Task: estimate the r2SCAN on r2SCAN+rVV10 geometries result for a T-phase (P42/nmc) HfO2 (110) film with 6 layers of metal ions and vacuum on both sides (indices based on a 3.6 × 3.6 × 5.2 Å unit cell, -1.5% in-plane biaxial strain, no adsorbates) (remark: not checked against measurements; it may have no barrier to the lower form; only metastable).
Answer: specific surface energy (mean of both faces, relative to the equally strained crystal) 1.88 J/m^2, energy relative to the unstrained bulk monoclinic (P21/c) phase 673.5 meV per cation and absolute value of the vacuum-level discontinuity across the film 0.01 eV

Task: estimate the one-shot HSE06 on r2SCAN+rVV10 orbitals and geometries result for an m-ZrO2 (110) slab in vacuum (P21/c, 8 cation layers) (clean slab with optimized in-plane lattice vectors, areas as cleaved) (remark: not checked against measurements).
Answer: specific surface energy (mean of both faces) 1.33 J/m^2 and total energy relative to the bulk m-phase (P21/c) 400.9 meV per cation